1. zinc-blende-type AlN alloyed with Sr and Sn at cation fractions of 8.33% and 8.33%, respectively, zero pressure, one Al40Sr4Sn4N48 SQS: HSE06 on r2SCAN+rVV10 geometries (remark: not checked against measurements) valence band top measured from that of the wurtzite phase, using anion alignment 0.05 eV, E_CBM − E_CBM(wurtzite), aligned at the anions -0.17 eV
2. Si/C co-doped Al0.67Sc0.33N (4.17% Si on metal sites, 4.17% C on anion sites) constrained to the flat-layered hexagonal geometry, zero pressure, one Al30Sc16Si2C2N46 SQS: HSE06 on r2SCAN+rVV10 geometries (remark: not checked against measurements) valence band top measured from that of the wurtzite phase, using anion alignment 0.85 eV, E_CBM − E_CBM(wurtzite), aligned at the anions -0.34 eV
3. (Ga, Y) co-doped layered hexagonal AlN with 12.5% Ga and 12.5% Y on the cation sites, layers held flat, zero pressure, one Al36Ga6Y6N48 SQS: HSE06 on r2SCAN+rVV10 geometries (remark: not checked against measurements) valence band top measured from that of the wurtzite phase, using anion alignment 0.99 eV, E_CBM − E_CBM(wurtzite), aligned at the anions 0.13 eV
4. layered hexagonal (held flat) ZnO with Li on 25% of the cation sites and Ga on 25% of the cation sites, stress-free, one quasi-random Zn24Li12Ga12O48 cell: HSE06 on r2SCAN+rVV10 geometries (remark: not checked against measurements) valence band top measured from that of the wurtzite phase, using anion alignment 0.25 eV, E_CBM − E_CBM(wurtzite), aligned at the anions 0.06 eV
5. zinc blende GaN with Fe on 8.33% of the cation sites, stress-free, one quasi-random Ga44Fe4N48 cell: HSE06 on r2SCAN+rVV10 geometries (remark: not checked against measurements; an electronic state is unsure) valence band top measured from that of the wurtzite phase, using anion alignment 0.08 eV, E_CBM − E_CBM(wurtzite), aligned at the anions -0.32 eV
6. hexagonal ZnO (layered, basal planes fixed flat) with 8.33% Li cation-site occupancy and a compensating O-site vacancy fraction of 4.17%, zero pressure, one Zn44Li4O46 SQS: HSE06 on r2SCAN+rVV10 geometries (remark: not checked against measurements) valence band top measured from that of the wurtzite phase, using anion alignment 0.11 eV, E_CBM − E_CBM(wurtzite), aligned at the anions -0.05 eV
7. zinc-blende-type AlN alloyed with Li and Si at cation fractions of 2.08% and 4.17%, respectively, zero pressure, one Al45Si2LiN48 SQS: HSE06 on r2SCAN+rVV10 geometries (remark: not checked against measurements) valence band top measured from that of the wurtzite phase, using anion alignment 0.07 eV, E_CBM − E_CBM(wurtzite), aligned at the anions -1.33 eV
8. (In, Gd)-codoped AlN in the rocksalt structure (4.17% and 4.17% of cation sites, respectively), zero pressure, one Al44In2Gd2N48 SQS: HSE06 on r2SCAN+rVV10 geometries (remark: not checked against measurements; 4f levels left out) valence band top measured from that of the wurtzite phase, using anion alignment 0.75 eV, E_CBM − E_CBM(wurtzite), aligned at the anions 0.76 eV
9. Mn-doped zinc-blende ZnO (25% of cations replaced), zero pressure, one Zn36Mn12O48 SQS: HSE06 on r2SCAN+rVV10 geometries (remark: not checked against measurements; an electronic state is unsure) valence band top measured from that of the wurtzite phase, using anion alignment -0.04 eV, E_CBM − E_CBM(wurtzite), aligned at the anions -0.12 eV
10. (Zn, Sn)-codoped GaN in the rocksalt structure (8.33% and 8.33% of cation sites, respectively), zero pressure, one Ga40Zn4Sn4N48 SQS: HSE06 on r2SCAN+rVV10 geometries (remark: not checked against measurements) valence band top measured from that of the wurtzite phase, using anion alignment -0.07 eV, E_CBM − E_CBM(wurtzite), aligned at the anions -0.50 eV
11. (Mg, Ge) co-doped layered hexagonal GaN with 16.7% Mg and 16.7% Ge on the cation sites, layers held flat, zero pressure, one Ga32Mg8Ge8N48 SQS: HSE06 on r2SCAN+rVV10 geometries (remark: not checked against measurements) valence band top measured from that of the wurtzite phase, using anion alignment 0.22 eV, E_CBM − E_CBM(wurtzite), aligned at the anions -0.04 eV